DFT results

Calculations on a Ga atom (bonded to 5 O; 2.68 Å from the defect) at an O vacancy (charge +2; the missing O was bonded to 2 Ga and 1 Zn; nearest metals Zn at 2.3 Å, Ga at 2.5 Å, Ga at 2.7 Å, In at 3.3 Å and Ga at 3.8 Å) in underdense amorphous InGaZnO$_4$ of density 5.24 g/cm³ with DFT (r2SCAN) (remark: not checked against measurements; a learned potential made the glass; includes a lasting rearrangement of the glass; without the cell's charged background, about 0.2 eV higher per unit of positive charge; with the core hole its sign may differ) yield an initial-state ΔBE(Ga 1s) vs. the Ga mean in the defect-free film of 0.57 eV and a ΔE$_B$(Ga 1s, initial state) with respect to the same site in the defect-free cell of 0.11 eV.